Computed values

Formula & Space group & Case & Theory & Remark & Result \\
\hline
wurtzite GaN & - & (As$_{N}$ + F$_{N}$) complex, μ$_{tot}$(q = +1) = 1 μB, μ$_{tot}$(q = 0) = 0 μB & r2SCAN & one charge is never the lowest (negative U); such values missed their lab check & free-to-bound emission linewidth at 0 K (hole capture in charge state 0) 0.40 eV \\
Cu substituting for Si at the coincidence interface of tetragonal MoSi2(110) with N-terminated TiN(111) & - & one solute atom per 0.71 nm², matched at 4:9 surface cells, rotated by 0.1°, TiN strained by 0.9% and 0.6% & PBEsol & not checked against measurements; an idealized interface, with no sites tried inside the TiN; the solute relaxes over 1 Å off that site & energy change on moving the solute from a substitutional site in bulk MoSi$_2$ to the most stable segregation site -0.08 eV \\
Al & #225 & Ru$_{Al}$ defect & r2SCAN & not checked against measurements & solution energy of Ru relative to bulk Ru -1.75 eV \\
vapor-phase ligand metathesis of TiI4 with In(CH3)3 giving Ti(CH3)I3 and In(CH3)2I & - & - & transition-state theory with Eckart tunneling on ωB97M-V//ωB97X-D3(BJ) & not checked against measurements; part of the path wasn't followed, so the barrier may be higher & log10 k at 100 °C (high-pressure limit, k in cm³ molecule⁻¹ s⁻¹) -17.2; log10 k at 200 °C (high-pressure limit, k in cm³ molecule⁻¹ s⁻¹) -16.8; log10 k at 300 °C (high-pressure limit, k in cm³ molecule⁻¹ s⁻¹) -16.5; log10 k at 400 °C (high-pressure limit, k in cm³ molecule⁻¹ s⁻¹) -16.3 \\
a parallel bilayer of GaSe sliding from AbbA BccB to AbbA CaaC stacking & - & at +2% biaxial strain, sites lettered from the bottom, anions in capitals & r2SCAN+rVV10 & not checked against measurements & lattice parameter fixed to that of the isolated monolayer at the same strain 3.826 angstrom; change in the vacuum-to-vacuum electric potential difference, top minus bottom 30.3 mV; switchable 2D polarisation (half the magnitude of the change in vertical dipole per unit area) 0.134 pC/m; interlayer binding energy 14.61 meV/Å²; potential energy barrier for sliding one layer over the other 15.60 meV per unit cell; energy barrier per unit area for interlayer sliding 1.231 meV/Å² \\
amorphous In-Ga oxide (In:Ga = 1:5) & - & O atom (bonded to 1 In and 2 Ga at 1.85 to 2.04 Å), defect-free, quenched sample 5 & r2SCAN with semicore states & such values missed their lab check; a learned potential made the glass & ¹⁷O C_Q 5.92 MHz \\
clean Co(0001) surface & - & C atom (bonded to 3 H and C; one of 2 alike) of intact adsorbed acetone, adsorption density 1.19 nm⁻² & r2SCAN+rVV10 & - & length of the shortest carbon–hydrogen bond 1.09 angstrom; distance from C to its farthest bonded H neighbor 1.10 angstrom; internuclear distance of the carbon-carbon bond 1.50 angstrom; z − z(top heavy atom of the adsorbate-free surface) 2.9 angstrom \\
aqueous OH⁻ etching of the Si-O bond of Si(CH$_3$)$_2$-O in the ring cluster Si(CH$_3$)$_2$O(SiH$_2$O)$_3$ (model of a low-k organosilicate dielectric) & - & associative pathway, 3 additional explicit waters, etchant concentration 1 mol/L & ωB97M-V/C-PCM//B3LYP-D4 & this method missed its lab check & Gibbs free energy of activation ΔG‡ at 25 °C for the greatest climb from the reactants or any previously reached minimum 65.4 kJ mol⁻¹; base-10 logarithm of the per-bond Eyring rate in s⁻¹ at 25 °C and an etchant concentration of 1 mol L⁻¹ 1.3 \\